Computed values

* cubic Li₂CuSb (space group No. 216): PBEsol modulus of rigidity 39 GPa, E 97 GPa
* cubic KZn₁₃ (space group No. 226): r2SCAN modulus of rigidity 62 GPa, E 146 GPa
* Cs2Hg2ZnSiSe6 (space group C2/c): r2SCAN modulus of rigidity 11 GPa, E 29 GPa
* AgCuCo2O4 (space group R-3m): r2SCAN+U modulus of rigidity 65 GPa, E 175 GPa